First-principles data

TM predicts that Ti3TaNb2W3Al3 (No. 35) (remark: doubtful: it includes the strain energy of another functional's geometry) has a mixing energy relative to TiNbWAl and TiTaWAl in the P4mm structure of 0.257 meV per atom.

WC gives Sr2Au2AsPO8 (No. 38) a computed Eg of 0.89 eV.

DFT-HSE06 gives Ni2In-type Zr2Al (remark: without LO-TO splitting) a maximum zone-center phonon frequency (no LO-TO splitting) of 306 cm^-1.

DFT-r2SCAN predicts that SrCdSSe (No. 160) (remark: without LO-TO splitting) has a maximum zone-center phonon frequency (no LO-TO splitting) of 223 cm^-1.

r²SCAN+D3(BJ) gives C2FNO (No. 2) (remark: without LO-TO splitting) a maximum zone-center phonon frequency (no LO-TO splitting) of 2318 cm^-1.

GFN1-xTB (tight binding) gives ZrSe2 (R3m) (remark: doubtful: it relaxed to a cell whose proportions differ from the given one's by over 8%) a volume of 23.8 Å³ per atom.

DFT-r2SCAN gives Cd6PtAg (Amm2) a ΔEf of -0.16 eV/atom.

GFN1-xTB (tight binding) gives B2NAs (No. 115) (uniaxially strained by +1.6% along [001], zero transverse strain) a strain energy of 3.046 meV per atom and a uniaxial tensile stress (negative in compression) of 6.332 GPa.